Simulation summary

| Compound | Space group | Functional | Result |
|---|---|---|---|
| LaCuAsF | P4/nmm | r2SCAN meta-GGA | solar absorptance of an opaque sample 63 %; visible light transmittance of a 10 nm film 31 %; width of the photon-energy range with hyperbolic dispersion 0.00 eV; mean imaginary dielectric constant ε₂ due to interband transitions at wavelengths of 800 to 2500 nm 3.5 |
| YAsS | Pnma | r2SCAN meta-GGA | solar absorptance of an opaque sample 55 %; visible light transmittance of a 10 nm film 37 %; width of the photon-energy range with hyperbolic dispersion 0.00 eV; mean imaginary dielectric constant ε₂ due to interband transitions at wavelengths of 800 to 2500 nm 20 |
| UOS | P4/nmm | r2SCAN meta-GGA | solar absorptance of an opaque sample 72 %; visible light transmittance of a 10 nm film 60 %; mean imaginary dielectric constant ε₂ due to interband transitions at wavelengths of 800 to 2500 nm 3.9 |